When In0.5Ga0.5As(110) + 4.1 Cl/nm² (adsorbed on the bare surface) (A = 1.46 nm² per surface cell) is calculated with r2SCAN+rVV10 (remark: a rebuilt layer, which a real surface needn't reach; from a provisional projection; the alloy is an ordered stand-in), the mean ICOHP of the Cl–In bonds of added Cl with 1 Ga and 1 In neighbors is -3.46 eV, the mean Cl-In bond order ICOBI for added Cl bonded to 1 Ga and 1 In is 0.50, the mean ICOHP of the Cl–Ga bonds of added Cl with 1 Ga and 1 In neighbors is -4.40 eV and the average Cl–Ga bond order (ICOBI) for added Cl coordinated to 1 Ga and 1 In is 0.59.